{"compound": "tetragonal CoFe2Ni", "space_group": "P4/mmm", "method": "MACE-MPA-0 (machine-learned potential)", "incompressibility [GPa]": 156}
{"compound": "TaMoS4", "space_group": "P-6m2", "method": "r2SCAN", "density of states N(E) averaged over approximately EF ± 0.2 eV [states/eV per atom]": 0.381}
{"compound": "hexagonal NbPF", "space_group": "P-6m2", "method": "SCAN", "remark": "doubtful", "density of states N(E) averaged over approximately EF ± 0.2 eV [states/eV per atom]": 0.418}
{"compound": "CsPbBr2I", "space_group": "P4/mmm", "system": "-0.8% uniaxial strain along [110]", "method": "PBEsol", "mean transverse strain ε_trans [%]": 0.286}
{"compound": "tetragonal LaRhSi3", "space_group": "I4mm", "system": "strained +3.6% in shear between [100] and [001]", "method": "PBE", "density of states N(E) averaged over approximately EF ± 0.2 eV [states/eV per atom]": 0.354, "ΔE vs. the undeformed cell [meV atom⁻¹]": 4.832, "tangential stress [GPa]": 2.393}
{"compound": "rhombohedral Ni2As2S3Se3", "space_group": "R3", "method": "optB88-vdW", "density of states N(E) averaged over approximately EF ± 0.2 eV [states/eV per atom]": 0.774}
{"compound": "monoclinic Sr2CP2Cl2", "space_group": "C2/m", "system": "-3% equibiaxial strain in (001)", "method": "LDA", "directionally averaged hole effective mass (harmonic mean) [m_0]": 0.737, "ΔE vs. the undeformed cell [meV atom⁻¹]": 4.894, "average in-plane normal stress (+ tensile, − compressive) [GPa]": -1.063}
{"compound": "RbKLa2Te4", "space_group": "C2/m", "system": "+1.5% uniaxial strain along [001]", "method": "PBE", "mean atomic volume [Å^3/atom]": 41.0}
{"compound": "hexagonal ordered Ge0.5Si0.5O2", "space_group": "P-6m2", "method": "PBEsol", "calculated direct band gap [eV]": 4.131}
{"compound": "tetragonal Sc2TaNbO8", "space_group": "I-4", "method": "r2SCAN+rVV10", "directionally averaged hole effective mass (harmonic mean) [m_0]": 1.758}
{"compound": "α-lithium aluminum oxide", "space_group": "R-3m", "system": "+2.4% [1-100] uniaxial strain", "method": "vdW-DF-C09", "frequency of the lowest Γ-point optical mode (negative values denote imaginary frequencies) [1/cm]": 250.0}
{"compound": "orthorhombic LuYAl2O6", "space_group": "Pmma", "system": "Pmma atomic arrangement with 67% mixed pairs", "method": "PBEsol", "heat of formation [eV per atom]": -3.37}